DFT results

## fluorinated bixbyite Y2O3(111) with 9.3 F/nm², etch step *YF3 + HCl(g) → *YF3-Cl + H (on 1 O) (HCl splitting its H-Cl bond), A = 1.94 nm² per surface cell
r2SCAN+rVV10 results
remark: not checked against measurements; the surface has many forms, and lower ones may exist
reaction energy from the separated reactants to the product: -1.61 eV

## a-InGaO (In:Ga = 1:1), In atom (bonded to 7 O; to 6 O without the defect; 3.77 Å from the defect) at an O vacancy holding one H (charge +1; as H on metal; the missing O was bonded to 3 In and 1 Ga; nearest metals Ga at 1.9 Å, In at 2.2 Å, In at 2.5 Å, In at 2.8 Å and In at 3.2 Å)
r²SCAN results
remark: such values missed their lab check, which had only other elements; a learned potential made the glass
nuclear quadrupole interaction constant C_Q(¹¹⁵In): -219 MHz
quadrupolar asymmetry: 0.44

## monoclinic hafnium(IV) oxide, Au(i) defect, charge +2, spin 1/2, about Ci symmetry, nucleus: O with 1 Au at 2.10 Å and 3 Hf at 2.18 to 2.21 Å, 2.1 Å from the atom with the most spin, mean of 2 alike
HSE06 results
remark: this charge is never the stable one
smallest-magnitude principal value of the ¹⁷O hyperfine tensor: -26.1 MHz
intermediate-magnitude principal value of the ¹⁷O hyperfine tensor: -26.3 MHz
¹⁷O principal hyperfine coupling constant (largest in magnitude): -99.1 MHz
core-polarisation term of the isotropic ¹⁷O HFCC: 20.3 MHz

## CH2CCH2/β-Mo2N(001) (mixed Mo/N termination)
detailed balance with unit sticking on optB88-vdW//rev-vdW-DF2 results
remark: the same calculation in rev-vdW-DF2 missed its lab check on binding energies
log10 of the desorption rate constant in s⁻¹ at 200 °C: -12.4
log10 of the desorption rate constant in s⁻¹ at 300 °C: -7.1
log10 of the desorption rate constant in s⁻¹ at 400 °C: -3.4

## O at the Σ17 (410)[001] symmetric tilt grain boundary in fcc Cu, 1.26 solute atoms per nm²
RPBE results
remark: the same calculation in r2SCAN missed its lab check
most negative segregation energy among the sites, from the most stable site in bulk Cu (negative = attractive): -1.10 eV

## clean p(2×2)-reconstructed Si(100) surface with asymmetric dimers, reaction BCl3 → BCl2* + Cl*, A = 1.18 nm², P = 10 Pa
transition-state theory on optB88-vdW//r2SCAN+rVV10 results
remark: r2SCAN+rVV10 missed its lab check on sticking probabilities; no saddle was found
log10 of the forward turnover frequency in s⁻¹ at 250 °C, neglecting the reverse reaction: 4.3

## SiClI + I⁺ + 2e⁻ channel in the electron ionization of gas-phase SiClI2
CCSD(T)//ωB97X-D3(BJ) results
remark: not checked against measurements
thermodynamic threshold energy at 0 K: 11.65 eV

## Si–O bond cleavage in SiH2(OSiH3)–OSiH3 (HSQ cluster model) by OH⁻ in aqueous solution, 3 extra explicit H2O, [etchant] = 1 M, associative pathway
r2SCAN-D4/SMD//B3LYP-D4 results
remark: this method missed its lab check; the change with temperature is unreliable
log10(k_Eyring/s⁻¹) per bond at 80 °C with 1 mol/L etchant: 6.0

## In-Ga-Zn oxide (amorphous, 4:2:3 metal atomic ratio), Zn atom (neighbours O at 1.91, 1.99, 2.00 and 2.03 Å; nearest metal Zn at 2.76 Å; 2.0 Å from the defect) at an O vacancy (charge +2; the missing O was bonded to 2 In, 1 Ga and 1 Zn; nearest metals Zn at 2.0 Å, In at 2.3 Å, In at 2.4 Å, Ga at 2.5 Å and Ga at 2.7 Å)
r²SCAN results
remark: such values missed their lab check; a learned potential made the glass
⁶⁷Zn C_Q: 36.4 MHz
quadrupolar asymmetry: 0.39

## amorphous Al2O3 surface with an OH density of 7.2 nm⁻², reaction Ru(C6H6)(chd) → Ru(C6H6)* + chd (with further changes of bonds; Ru(C6H6)(chd) = (benzene)(1,3-cyclohexadiene)ruthenium), A = 1.11 nm², P = 10 Pa
transition-state theory on optB88-vdW//r2SCAN+rVV10 results
remark: r2SCAN+rVV10 missed its lab check on sticking probabilities; a lower path may exist; crowded by its periodic images; includes a surface proton's move; one patch of a glass that a learned potential made; other bonds change too; the slab has a lower form; with estimated vibrations
base-10 logarithm of the unimolecular rate constant from the adsorbed state in s⁻¹ at 250 °C: -7.5

## reaction (CF3)2CO(g) + e⁻ → CF3CO⁺(g) + CF3(g) + 2e⁻, parent molecule: hexafluoroacetone
B2GP-PLYP-D3(BJ)//ωB97X-D3(BJ) results
remark: this method's mean absolute error is over its lab check's limit
thermodynamic threshold energy at 0 K: 11.96 eV

## Ti(OiPr)4 adsorbed on a free sheet of graphene, molecular adsorbate, areal density 0.68 nm⁻²
r2SCAN+rVV10 results
adsorbate charge state from Bader charge analysis (net charge, electron gain negative): -0.01 e
work function change upon adsorption: -0.52 eV

## an isolated pair of neutral Ga and Mo atoms, lowest electronic state found, relative to the separate atoms
scalar-relativistic MP2 results
remark: not checked against measurements
interaction energy at a separation of 1 Å: 141.3 eV
interaction energy at a separation of 1.1 Å: 90.93 eV
interaction energy at a separation of 1.2 Å: 58.89 eV
interaction energy at a separation of 1.3 Å: 38.47 eV
interaction energy at a separation of 1.4 Å: 24.55 eV
interaction energy at a separation of 1.5 Å: 15.67 eV

## the gas-phase dissociative ionization e⁻ + MgCl(NEt2) → MgCl⁺ + NEt2 + 2 e⁻
PBE0-D3(BJ)//ωB97X-D3(BJ) results
remark: not checked against measurements
thermodynamic threshold energy at 0 K: 10.65 eV

## the gas-phase reaction Y(NMe2)3 → YH(NMe2)2 + MeN=CH2
ωB97M(2)//PBE0-D3(BJ) results
remark: not checked against measurements; the saddle lies below the separated products
single-step barrier height in enthalpy at 298 K: 102.9 kJ/mol

## B4 zinc monoxide, Ag(Zn)-S(O) pair, net charge +3 e
r²SCAN results
remark: such values missed their lab check
O 1s binding energy shift relative to defect-free bulk in the initial-state approximation (single atom 2.2 Å from the defect centre): 3.07 eV
O 1s binding energy shift relative to defect-free bulk in the initial-state approximation (single atom 2.3 Å from the defect centre): 2.94 eV
O 1s binding energy shift relative to defect-free bulk in the initial-state approximation (single atom 2.7 Å from the defect centre): 0.36 eV
O 1s binding energy shift relative to defect-free bulk in the initial-state approximation (single atom 3.1 Å from the defect centre): 1.40 eV
O 1s binding energy shift relative to defect-free bulk in the initial-state approximation (single atom 3.4 Å from the defect centre): 1.56 eV
O 1s binding energy shift relative to defect-free bulk in the initial-state approximation (single atom 3.9 Å from the defect centre): 1.29 eV

## manganese impurity at the Σ5 (210)[001] symmetric tilt boundary in fcc iridium, substitutional at Ir site, 3.03 solute atoms/nm²
LDA results
m_Mn, magnetic moment of the Mn solute: 3.37 μB

## In-Ga-Zn oxide (amorphous, 2:2:1 metal atomic ratio), nearest metal to an H on metal at interstitial H (charge -1)
LAK ΔSCF on r2SCAN geometries results
remark: not checked against measurements; a learned potential made the glass; some sites include a lasting rearrangement of the glass; most sites probably have a lower form
Ga 2p XPS BE shift variability between sites where the probed atom is Ga (1 SD, n = 10): 0.26 eV
Zn 2p XPS BE shift variability between sites where the probed atom is Zn (1 SD, n = 7): 0.38 eV

## polar orthorhombic (Pca21) Hf0.5Zr0.5O2 with Gd on 6.25% of the cation sites and compensating vacancies on 1.56% of the O sites, (001) film at +3% biaxial strain, one quasi-random Hf15Zr15Gd2O63 cell, single domain, axis 1 the long one and 3 along the polarization as counted from fluorite
PBEsol results
remark: not checked against measurements
e33 piezoelectric coefficient: -2.42 C m⁻²
e31 piezoelectric coefficient: -3.87 C m⁻²
e32 piezoelectric coefficient: -2.36 C m⁻²
e15 piezoelectric coefficient: -0.76 C m⁻²
e24 piezoelectric coefficient: 0.31 C m⁻²

## NbPd2 intermetallic (Immm, #71), lattice parameters a < b < c
r2SCAN + Boltzmann transport with electron-phonon scattering results
remark: this method missed its lab check on Hall coefficients for a constant mean free path; so anisotropic that a polycrystal's value can lie far from the mean
initial slope dρ_H/dB of the ordinary Hall resistivity for B ∥ a at 295 K (negative if electron-like): 0.540 ×10⁻¹⁰ m³/C
ordinary Hall coefficient R0 at 295 K in a weak field parallel to b (negative for electron-like carriers): -0.383 ×10⁻¹⁰ m³/C
RH (ordinary, B → 0, B ∥ c, T = 295 K, negative if electron-like): 1.25 ×10⁻¹⁰ m³/C
direction-averaged ordinary low-field Hall coefficient RH at 295 K (negative for electrons): 0.468 ×10⁻¹⁰ m³/C
phonon-limited Hall mobility at 295 K from direction-averaged transport coefficients: 3.8 cm²/(V s)

## amorphous TiO2 surface with an OH density of 4.1 nm⁻², reaction O-H* + MoO2Cl2 → O-MoO2Cl* + HCl at a full inhibitor layer of butanethiol (bound by BuSH + OH* → C4H9S* + H2O; 2.7 per nm²), slab cell with a surface area of 1.46 nm²
HSE06-D3(BJ)//r2SCAN+rVV10 results
remark: not checked against measurements; one patch of a glass that a learned potential made
energy change of reaction from isolated reactants to adsorbed products: -0.79 eV

## the product complex of the gas-phase protolysis CuCl + HI → CuI + HCl, singlet
PW6B95-D3(BJ)//ωB97X-D3(BJ) results
remark: not checked against measurements
enthalpy at 298 K with respect to the infinitely separated reactants: -110.6 kJ/mol

## Cl-covered Si0.5Ge0.5(100) surface (2×1, 1 Cl on each dimer atom), etch step (*Ge)SiCl3 + HCl(g) → *GeH + SiCl4(g) (HCl breaking the last Si-Ge back bond; once the site has reacted with 2 HCl), at the silicon atom originally bound to chlorine at 2.03, 2.03 and 2.04 Å and to germanium at 2.43 Å, with the 2.43 Å bond being cleaved, 1.22 nm² slab model
r2SCAN+rVV10 results
remark: includes the strain of a crowded layer; its k-points omit Γ, so the gap may be too wide; one random arrangement of the alloy
highest occupied level of the slab relative to the vacuum level before reaction: -6.27 eV
slab LUMO energy vs. vacuum before the reaction step: -4.67 eV

## lutetium nickel silicide (LuNi2Si2) (I4/mmm, #139), cell and coordinates from the r²SCAN meta-GGA
PBEsol + Boltzmann transport with a constant mean free path results
remark: the same calculation in r2SCAN missed its lab check
initial slope dρ_H/dB of the ordinary Hall resistivity for B ∥ a at 295 K (negative if electron-like): 0.550 ×10⁻¹⁰ m³/C
RH (ordinary, B → 0, B ∥ c, T = 295 K, negative if electron-like): -0.615 ×10⁻¹⁰ m³/C
direction-averaged ordinary low-field Hall coefficient RH at 295 K (negative for electrons): 0.162 ×10⁻¹⁰ m³/C